Simulation summary

transition-state theory on optB88-vdW//r²SCAN+rVV10 (no better than guessing on published processes) predicts that the initial uptake of isopropoxodimethylaluminium after the inhibitor (dimethylamino)trimethylsilane (100 Pa; a layer with a one-molecule gap in each cell wherever it stays) on clean W(110) compared with amorphous SiO2 with an OH density of 4.1 nm⁻² (gas-phase precursor at a pressure of 10 Pa) (remark: r2SCAN+rVV10 missed its lab check on sticking probabilities; first steps on ideal surfaces, not a film's selectivity; one patch of a glass that a learned potential made; the reference surface relaxed to a lower form; the slab has a lower form; this approach missed its lab check on selectivity; uptake on SiO2 is rough; uptake on W(110) may be too high) has a log10 of the uptake rate ratio of W(110) to SiO2 at 150 °C of 0.0 and a log10 of the uptake rate ratio of W(110) to SiO2 at 250 °C of 0.1.